Calculated properties

Task: estimate the r2SCAN meta-GGA result for Pd8Au2Sn in C2/m, monoclinic.
Answer: colour CIELAB (L*) 82, colour CIELAB (a*) 1, colour CIELAB (b*) 4 and colour CIELAB (C*) 4